Computed values

crystal; space group; case; functional; remark; result
Ga₆Al₂N₃As₅; P1; substitutional carbon impurity at the nitrogen site (site 2 of 3), on 1 of 6 sublattice sites; DFT-PBEsol; -; calculated energy gap between occupied and unoccupied states 0.000 eV
InGa4As2Sb3; R3m; -; DFT-HSE06; doubtful: it includes the strain energy of another functional's geometry; formation energy from the elements -0.30 eV/atom
Nb8Au; I4/mmm; (110) surface, 20.5 Å film; DFT (LDA); -; density of states within about 0.2 eV of the Fermi energy 1.046 states/eV per atom
RbHgF2Br; P21/m; (110) surface, 15.6 Å film; DFT-HSE06; -; calculated band-gap energy 3.87 eV
Pd4Au5; I4/mmm; (100) surface, 12.8 Å film; DFT-r2SCAN; -; specific surface energy 1.56 J/m2
In₆Ga₂P₃As₅; P1; neutral arsenic vacancy defect (site 2 of 5), 32-atom simulation cell; DFT-r2SCAN; doubtful: the moment doesn't fit the electron count, so bands are partly filled on this k-mesh; "total magnetization of the cell 0.655 Bohr magnetons; maximum local spin moment 0.079 Bohr magnetons"
RuFeIr₃; -; (001)-oriented slab, ≈10-Å-thick layer with the outermost Ir substituted by Co, indices in the ordered crystal's lattice basis; DFT-r2SCAN; doubtful; work function Φ 4.71 eV
1T-TaS2; P-3m1; Cu substituting for Ta, 1 in 9; DFT-HSE06; doubtful: it includes the strain energy of another functional's geometry; ΔE_sub 2.81 eV
Co₂B₂O₅; P1̄; substitutional fluorine impurity at the oxygen site (site 5 of 5), on 1 of 20 sublattice sites; DFT-PBEsol; -; calculated energy gap between occupied and unoccupied states 0.000 eV
VB; I4₁/amd; -; DFT-HSE06; -; density of states within about 0.4 eV of the Fermi energy 0.250 states/eV per atom
Cs2AgAuCl4F2; Fmmm; -; HSEsol; -; calculated band-gap energy 2.24 eV
Ti₂Pd₉Al; P4/mmm; substitutional lead impurity at the aluminum site, on 1 of 4 sublattice sites; r²SCAN+rVV10; -; density of states within about 0.4 eV of the Fermi energy 0.391 states/eV per atom
Sr₂AuIn₃(010) slab; Cm; 7.3 Å thick layer; DFT-r2SCAN; -; density of states within about 0.2 eV of the Fermi energy 0.669 states/eV per atom
Hf₆InN; R3̄; neutral nitrogen vacancy defect, relative to the pure elements, supercell of 32 atoms; DFT-PBEsol; -; E_f 3.85 eV
SnZnCrSe₄; Imma; substitutional indium impurity at the tin site, on 1 of 4 sublattice sites; PBEsol+DMFT; -; "highest long-lived on-site d-electron moment in the paramagnetic (PM) phase 3.569 Bohr magnetons; highest instantaneous on-site magnetic moment of the d electrons 3.746 Bohr magnetons"
Pt₄NiCo₅; Cmmm; -; DFT-PBEsol; -; magnetic moment per atom 1.12 μB/atom
SrRh2Zn2; I4/mmm; (100) surface, 8.5 Å film; DFT-r2SCAN; -; work function Φ 3.72 eV
HfSeTe; F-43m; (110) surface, 11.0 Å film; MS-PBEl; doubtful: the gap is so narrow that the bands may be crossed or inverted; calculated band-gap energy 0.13 eV
EuHfS₃(001) slab; Pnma; 12.9 Å thick layer; DFT-HSE06; -; magnetic moment per atom 1.40 μB/atom
Y₂RhSi₃; P6₃/mmc; substitutional calcium impurity at the yttrium site (next to 12 Si), on 1 of 8 sublattice sites; OFR2; doubtful: it includes the strain energy of another functional's geometry; ΔE_sub 1.04 eV
NiAu₂In; I4/mmm; -; DFT-HSE06; -; "density of states within about 0.2 eV of the Fermi energy 0.336 states/eV per atom; mean Fermi velocity ⟨vF⟩ 11.22 10⁵ m/s"
WIr₂Al; P4/mmm; -; PET-MAD-S 1.6 (machine-learned potential); -; lowest zone-centre optic mode frequency (negative when imaginary) 100.2 cm⁻¹
In₂Ga₂PSb₃(112̄0) slab; P3m1; 8.7 Å thick layer; DFT-HSE06; -; ionization potential (IP) 5.17 eV
Sn₃Si₅C₃Ge₅; Pm; neutral silicon vacancy defect (site 2 of 5), relative to the pure elements, supercell of 32 atoms; DFT-HSE06; doubtful: it includes the strain energy of another functional's geometry; E_f 2.82 eV
PbBiAsO₆; P312; -; DFT-r2SCAN; -; cell volume per atom 14.4 Å^3/atom
MgY₂Sc(110) slab; P4/mmm; 9.9 Å thick layer; DFT-r2SCAN; -; density of states within about 0.2 eV of the Fermi energy 1.554 states/eV per atom
InAl₇P₅As₃; Cm; neutral interstitial copper atom, relative to the pure elements, supercell of 32 atoms; WC; doubtful: it includes the strain energy of another functional's geometry; E_f 1.77 eV
MnIr₂Co; P4/mmm; neutral manganese vacancy defect, 32-atom simulation cell; DFT-PBEsol; doubtful; "density of states within about 0.4 eV of the Fermi energy 1.126 states/eV per atom; spin polarisation in the vicinity of the Fermi level 37.03 %; total magnetization of the cell 10.34 Bohr magnetons; maximum local spin moment 2.401 Bohr magnetons"
Li₃CuCl₄(112̄0) slab; R3m; 3.8 Å thick layer; DFT-PBEsol; -; calculated minimum direct band gap 3.627 eV
La3NPSb; P21/m; (001) surface, 9.2 Å film; DFT-PBEsol; -; specific surface energy 0.67 J/m2
HfCo₂Ga; P6₃/mmc; -; DFT (LDA); -; density of states within about 0.4 eV of the Fermi energy 1.196 states/eV per atom
Rb₃TaS₂Se₂; Fmm2; -; AM05; -; calculated band-gap energy 2.41 eV